* polar orthorhombic (Pca21) ZrO₂ with Gd on 18.8% of the cation sites and compensating vacancies on 4.69% of the O sites, no applied stress, random alloy modelled by one Zr₂₆Gd₆O₆₁ SQS, single-domain, axis convention: 1 the longest axis, 3 parallel to P on the fluorite-referenced branch: r2SCAN (remark: not checked against measurements; the polar phase is strongly distorted; a more distorted form of the stress-free polar phase is lower; linear only in small strains; functionals disagree widely) piezoelectric constant e33 -0.28 C/m²
* w-AlN:Y with Y at 16.7% of cation sites, (0001) thin film under -3% biaxial strain, one quasirandom Al₄₀Y₈N₄₈ supercell, monodomain state: r2SCAN (remark: not checked against measurements) piezoelectric constant e33 1.11 C/m², piezoelectric constant e31 -0.83 C/m², piezoelectric constant e15 -0.64 C/m², piezoelectric constant e31,f of a clamped film -1.22 C/m²
* germanium-doped Hf₀.₅Zr₀.₅O₂ in the polar Pca2_1 phase, Ge on 6.25% of cation sites, one Hf₁₅Zr₁₅Ge₂O₆₄ quasi-random supercell as a single-domain (111) film, equibiaxial strain of -1%, Voigt axes set with 1 on the long axis and 3 on the polarization vector counted from the fluorite structure: PBEsol (remark: not checked against measurements) piezoelectric constant e33 -1.91 C/m², piezoelectric constant e31 -2.20 C/m², piezoelectric constant e32 -1.95 C/m², piezoelectric constant e15 -0.39 C/m², piezoelectric constant e24 0.90 C/m²
* V/N co-substituted polar orthorhombic ZrO₂, V at 12.5% of the cation sublattice and N at 6.25% of the anion sublattice, no applied stress, random alloy modelled by one Zr₂₈V₄O₆₀N₄ SQS, single-domain, axis convention: 1 the longest axis, 3 parallel to P on the fluorite-referenced branch: LDA (remark: not checked against measurements; a more distorted form of the stress-free polar phase is lower) piezoelectric constant e33 -2.27 C/m², piezoelectric constant e31 -3.21 C/m², piezoelectric constant e32 -2.70 C/m², piezoelectric constant e15 -0.47 C/m², piezoelectric constant e24 0.80 C/m²
* wurtzite-structure GaN containing 12.5 at.% strontium and 12.5 at.% tin relative to total cations, stress-free, Ga₃₆Sr₆Sn₆N₄₈ SQS supercell, one configuration, monodomain: r2SCAN (remark: not checked against measurements; the gap is narrow, which makes responses unsure) piezoelectric constant e33 0.71 C/m², piezoelectric constant e31 -0.39 C/m², piezoelectric constant e15 -0.29 C/m², piezoelectric constant e31,f of a clamped film -0.63 C/m²
* polar orthorhombic (Pca21) HfO2 with Ta on 3.12% of the cation sites and N on 1.56% of the anion sites, stress-free, one quasi-random Hf31TaO63N cell, single domain, axis 1 the long one and 3 along the polarization as counted from fluorite: LDA (remark: not checked against measurements) piezoelectric constant e33 -1.42 C/m², piezoelectric constant e31 -1.34 C/m², piezoelectric constant e32 -1.38 C/m², piezoelectric constant e15 -0.19 C/m², piezoelectric constant e24 0.73 C/m²
* w-GaN:Sc with Sc at 45.8% of cation sites, stress-free, Ga₂₆Sc₂₂N₄₈ SQS supercell, one configuration, monodomain: r2SCAN (remark: not checked against measurements) piezoelectric constant e33 2.08 C/m², piezoelectric constant e31 -0.55 C/m², piezoelectric constant e15 -0.20 C/m², piezoelectric constant e31,f of a clamped film -1.95 C/m²
* w-Al₀.₆₇Sc₀.₃₃N:La with La at 8.33% of cation sites, (0001) thin film under +1% biaxial strain, one quasirandom Al₂₈Sc₁₆La₄N₄₈ supercell, monodomain state: PBEsol (remark: not checked against measurements) piezoelectric constant e33 2.81 C/m², piezoelectric constant e31 -0.65 C/m², piezoelectric constant e15 -0.36 C/m², piezoelectric constant e31,f of a clamped film -2.56 C/m²
* HfO₂ in the polar orthorhombic Pca2_1 structure doped with Si at 6.25% of cation sites and containing uncompensated O vacancies at 1.56% of O sites, no applied stress, random alloy modelled by one Hf₃₀Si₂O₆₃ SQS, single-domain, axis convention: 1 the longest axis, 3 parallel to P on the fluorite-referenced branch: PBEsol (remark: not checked against measurements) piezoelectric constant e33 -1.65 C/m², piezoelectric constant e31 -1.79 C/m², piezoelectric constant e32 -1.22 C/m², piezoelectric constant e15 -0.40 C/m², piezoelectric constant e24 0.89 C/m²
* w-GaN:Sc with Sc at 16.7% of cation sites, (0001) thin film under +1% biaxial strain, one quasirandom Ga₄₀Sc₈N₄₈ supercell, monodomain state: r2SCAN+rVV10 (remark: not checked against measurements) piezoelectric constant e33 1.44 C/m², piezoelectric constant e31 -0.43 C/m², piezoelectric constant e15 -0.23 C/m², piezoelectric constant e31,f of a clamped film -0.98 C/m²
* Al,Ge-codoped polar orthorhombic (Pca2_1) ZrO₂ with Al on 6.25% and Ge on 3.12% of the cation sites and compensating vacancies on 1.56% of the O sites, no applied stress, random alloy modelled by one Zr₂₉Al₂GeO₆₃ SQS, single-domain, axis convention: 1 the longest axis, 3 parallel to P on the fluorite-referenced branch: LDA (remark: not checked against measurements; the polar phase is strongly distorted) piezoelectric constant e33 -1.65 C/m², piezoelectric constant e31 -0.76 C/m², piezoelectric constant e32 -2.05 C/m², piezoelectric constant e15 -0.17 C/m², piezoelectric constant e24 1.12 C/m²
* wurtzite-structure AlN containing 12.5 at.% magnesium and 12.5 at.% hafnium relative to total cations, stress-free, Al₃₆Mg₆Hf₆N₄₈ SQS supercell, one configuration, monodomain: r2SCAN+rVV10 (remark: not checked against measurements) piezoelectric constant e33 2.43 C/m², piezoelectric constant e31 -0.75 C/m², piezoelectric constant e15 -0.27 C/m², piezoelectric constant e31,f of a clamped film -1.95 C/m²
* wurtzite-structure AlN containing 25 at.% zinc and 25 at.% zirconium relative to total cations, stress-free, Al₂₄Zn₁₂Zr₁₂N₄₈ SQS supercell, one configuration, monodomain: r2SCAN+rVV10 (remark: not checked against measurements) piezoelectric constant e33 2.74 C/m², piezoelectric constant e31 -0.59 C/m², piezoelectric constant e15 -0.30 C/m², piezoelectric constant e31,f of a clamped film -2.24 C/m²
* polar orthorhombic (space group No. 29, Pca2_1) Hf₀.₅Zr₀.₅O₂ containing W on 6.25% of cation sites and compensating cation-site vacancies on 3.12% of cation sites, no applied stress, random alloy modelled by one Zr₁₅Hf₁₄W₂O₆₄ SQS, single-domain, axis convention: 1 the longest axis, 3 parallel to P on the fluorite-referenced branch: PBEsol (remark: not checked against measurements) piezoelectric constant e33 -1.51 C/m², piezoelectric constant e31 -2.06 C/m², piezoelectric constant e32 -1.57 C/m², piezoelectric constant e15 -0.30 C/m², piezoelectric constant e24 0.61 C/m²
* wz-AlN with Si and compensating vacancies on 18.8% and 6.25% of the cation lattice sites, respectively, stress-free, Al₃₆Si₉N₄₈ SQS supercell, one configuration, monodomain: PBEsol (remark: not checked against measurements) piezoelectric constant e33 1.60 C/m², piezoelectric constant e31 -0.64 C/m², piezoelectric constant e15 -0.33 C/m², piezoelectric constant e31,f of a clamped film -1.12 C/m²
* Pca21 Sr:HfO₂ (6.25% Sr on the cation sublattice, 3.12% compensating V_O on the O sublattice, dopants filling adjacent (001) cation planes in sequence), cell and ions relaxed to zero stress, Hf₃₀Sr₂O₆₂ cell, single-domain state, 1 along the long axis, 3 along P measured from the fluorite phase: LDA (remark: not checked against measurements) piezoelectric constant e33 -1.55 C/m², piezoelectric constant e31 -0.89 C/m², piezoelectric constant e32 -2.27 C/m², piezoelectric constant e15 -0.02 C/m², piezoelectric constant e24 0.60 C/m²
* w-GaN:Y with Y at 16.7% of cation sites, (0001) thin film under 0% biaxial strain, one quasirandom Ga₄₀Y₈N₄₈ supercell, monodomain state: r2SCAN+rVV10 (remark: not checked against measurements) piezoelectric constant e33 1.36 C/m², piezoelectric constant e31 -0.59 C/m², piezoelectric constant e15 -0.36 C/m², piezoelectric constant e31,f of a clamped film -1.14 C/m²
* wz-AlN with Ge and compensating vacancies on 12.5% and 4.17% of the cation lattice sites, respectively, stress-free, Al₄₀Ge₆N₄₈ SQS supercell, one configuration, monodomain: LDA (remark: not checked against measurements) piezoelectric constant e33 1.61 C/m², piezoelectric constant e31 -0.61 C/m², piezoelectric constant e15 -0.37 C/m², piezoelectric constant e31,f of a clamped film -1.09 C/m²
* wurtzite-structure GaN containing 4.17 at.% magnesium and 4.17 at.% tin relative to total cations, stress-free, Ga₄₄Mg₂Sn₂N₄₈ SQS supercell, one configuration, monodomain: r2SCAN (remark: not checked against measurements) piezoelectric constant e33 0.80 C/m², piezoelectric constant e31 -0.43 C/m², piezoelectric constant e15 -0.30 C/m², piezoelectric constant e31,f of a clamped film -0.63 C/m²
* La/F co-substituted polar orthorhombic HfO₂, La at 6.25% of the cation sublattice and F at 3.12% of the anion sublattice, no applied stress, random alloy modelled by one Hf₃₀La₂O₆₂F₂ SQS, single-domain, axis convention: 1 the longest axis, 3 parallel to P on the fluorite-referenced branch: PBEsol (remark: not checked against measurements) piezoelectric constant e33 -1.36 C/m², piezoelectric constant e31 -1.63 C/m², piezoelectric constant e32 -1.26 C/m², piezoelectric constant e15 -0.25 C/m², piezoelectric constant e24 0.72 C/m²
* wurtzite GaN with Y on 8.33% of the cation sites, (0001) film at -1% biaxial strain, one quasi-random Ga44Y4N48 cell, single domain: PBEsol (remark: not checked against measurements) piezoelectric constant e33 0.92 C/m², piezoelectric constant e31 -0.58 C/m², piezoelectric constant e15 -0.37 C/m², piezoelectric constant e31,f of a clamped film -0.89 C/m²
* wurtzite-structure AlN containing 4.17 at.% boron and 4.17 at.% lanthanum relative to total cations, stress-free, Al₄₄B₂La₂N₄₈ SQS supercell, one configuration, monodomain: PBEsol (remark: not checked against measurements) piezoelectric constant e33 1.64 C/m², piezoelectric constant e31 -0.61 C/m², piezoelectric constant e15 -0.44 C/m², piezoelectric constant e31,f of a clamped film -1.14 C/m²
* wurtzite AlN with B on 8.33% of the cation sites, with the dopants confined to every second basal plane, stress-free, Al44B4N48 cell, single domain: HSE06 (remark: not checked against measurements) piezoelectric constant e33 1.50 C/m², piezoelectric constant e31 -0.56 C/m², piezoelectric constant e15 -0.23 C/m², piezoelectric constant e31,f of a clamped film -1.00 C/m²
* w-GaN:Y with Y at 33.3% of cation sites, (0001) thin film under -2% biaxial strain, one quasirandom Ga₃₂Y₁₆N₄₈ supercell, monodomain state: LDA (remark: not checked against measurements) piezoelectric constant e33 1.38 C/m², piezoelectric constant e31 -0.80 C/m², piezoelectric constant e15 -0.59 C/m², piezoelectric constant e31,f of a clamped film -1.53 C/m²